Within r2SCAN, L12 Mn3Ge (biaxial ε∥ = -1%, (001) plane) (remark: without LO-TO splitting) is found to have a highest Γ-point phonon frequency of 271 1/cm.
Within PBEsol, TiMnRhSn in F-43m (same cell size and shape as TiMnCoSn) is found to have a lowest zone-centre optic mode frequency (negative when imaginary) of 242.7 1/cm.
AuCd2InSe4 in Cm was studied in HSE06, where its volume per atom equals 28.5 Å3/atom.
RbLi2P in R-3m was studied in MN15-L, where its hole effective mass mh* harmonically averaged over directions equals 0.556 m0.
Ag2ZnGeS4 in Pc was studied in r2SCAN, where its lowest zone-centre optic mode frequency (negative when imaginary) equals 34.34 1/cm, its mean electronic dielectric constant ε∞ equals 6.318 and its directionally averaged long-wavelength refractive index equals 2.514.
Within rev-vdW-DF2, Zr3S2Se2Te2 in C2/m is found to have a volume per atom of 26.9 Å3/atom.
Within PBEsol, Sc3GaC in P63/mmc (same cell size and shape as Sc3GaO) (remark: doubtful) is found to have a N(E) within ~0.2 eV of EF of 0.379 states/eV per atom.
Within HSE06, TlSbF4 in C2 is found to have a calculated minimum direct energy gap of 5.169 eV.
In2Ga3P5 in I-4m2 was studied in PET-MAD-S 1.6+D3(BJ) (machine-learned potential), where its formation energy equals -0.43 eV per atom.
NaGeCl3 in R3c (+0.75% biaxial strain in the (0001) plane) was studied in DD-r2SCANH, where its calculated minimum direct energy gap equals 6.612 eV.
TiNb2Mn3 in P4/mmm (-1% [100] uniaxial strain) was studied in PBEsol, where its net magnetic moment μ equals 0.04 μB/atom.
Within PBEsol, MgYSiGe2 in P3m1 is found to have a bulk modulus K of 68 GPa.
MgLuNO in Pmma was studied in HSE06, where its volume per atom equals 13.7 Å3/atom.
AlPt in P4/mmm was studied in optB86b-vdW, where its volume per atom equals 14.6 Å3/atom.
HfZrTiTeS5 in P1 was studied in HSE06+D3(BJ), where its calculated band gap equals 0.76 eV.
CsKHgF6 in P3m1 (same cell size and shape as CsRbHgF6) was studied in PBEsol (remark: without LO-TO splitting), where its highest Γ-point phonon frequency equals 441 1/cm.
Within MACE-MPA-0 (machine-learned potential), AuGeP2 in I-42d is found to have a lowest zone-centre optic mode frequency (negative when imaginary) of 47.90 1/cm.
Within r2SCAN, AgGa3As2Se2 in P-4m2 is found to have a volume per atom of 23.9 Å3/atom.
RbLi2BiBr3Cl3 in P1 (biaxial ε∥ = -0.5%, (100) plane) was studied in PBEsol, where its lowest zone-centre optic mode frequency (negative when imaginary) equals 38.36 1/cm, its mean electronic dielectric constant ε∞ equals 3.184 and its directionally averaged long-wavelength refractive index equals 1.784.
Within PBEsol, FeRhNi4 in Amm2 (remark: without LO-TO splitting) is found to have a highest Γ-point phonon frequency of 291 1/cm.
Within PBEsol, Sc2SbSe in R3m (remark: without LO-TO splitting) is found to have a highest Γ-point phonon frequency of 243 1/cm.
Within HSE06, Ca2LaLu in P4mm is found to have an elastic stiffness constant C44 of 16.33 GPa, an isotropic Poisson ratio (VRH) of 0.270, a vL (polycrystal) of 3.059 km/s, a shear sound speed (polycrystalline) of 1.716 km/s and a Debye temperature derived from elastic moduli of 167.4 K.
Pb2HfSnO6 in R3 was studied in PBEsol, where its hole effective mass mh* harmonically averaged over directions equals 0.904 m0, its Voigt–Reuss–Hill shear modulus equals 22.42 GPa, its Hill-averaged Young's modulus equals 56.08 GPa, its elastic stiffness constant C11 equals 152.7 GPa and its elastic stiffness constant C12 equals 63.34 GPa.
Within HSE06, CdZn2In2O6 in R3m (+3% biaxial (11-20) strain at constant perpendicular cell length) (remark: without LO-TO splitting) is found to have a highest Γ-point phonon frequency of 630 1/cm.